Simulation summary

substitutional Mo_Ni at the coincidence boundary between NiAl (110) and bcc Ta (110), substituting on the most open Ni site, one solute atom per 0.70 nm², matched at 2:3 surface cells, rotated by 0°, Ta strained by 0.1% and 0.1%
functional: r²SCAN
remark: not checked against measurements; an idealized interface, with no sites tried inside the Ta
segregation energy from a substitutional site in bulk NiAl (negative if bound): -0.67 eV

Zn substituting for Ni at the Σ9 (221)[1-10] symmetric tilt grain boundary in CsCl-type NiAl, one solute atom per 0.74 nm²
functional: r²SCAN
remark: not checked against measurements
segregation energy from a substitutional site in bulk NiAl (negative if bound) (most stable site): -0.81 eV

Co substituting for Al at the coincidence interface of NiAl(110) with O-terminated α-quartz SiO2(0001), one solute atom per 1.74 nm², matched at 15:8 surface cells, rotated by 30°, SiO2 strained by 2.9% and 0.8%
functional: RPBE
remark: not checked against measurements; an idealized interface, with no sites tried inside the SiO2; the partner has distorted
segregation energy from a substitutional site in bulk NiAl (negative if bound) (most stable site): -0.22 eV

Cl replacing Al at the coincidence-site interface joining the (110) face of NiAl to a graphene bilayer, one solute atom per 1.04 nm², matched at 9:20 surface cells, rotated by 30°, graphene strained by 0.8% and -1.2%
functional: rev-vdW-DF2
remark: not checked against measurements; an idealized interface, with no sites tried inside the graphene; the solute relaxes over 1 Å off that site
segregation energy from a substitutional site in bulk NiAl (negative if bound) (most stable site): -2.86 eV

Mn substituting for Al at the coincidence interface of NiAl(110) with N-terminated wurtzite AlN(000-1), substituting for Al 0.9 Å from the interface plane, one solute atom per 0.93 nm², matched at 8:11 surface cells, rotated by 12.4°, AlN strained by 3.7% and -2.7%
functional: r²SCAN
remark: not checked against measurements; an idealized interface, with no sites tried inside the AlN
segregation energy from a substitutional site in bulk NiAl (negative if bound): -0.07 eV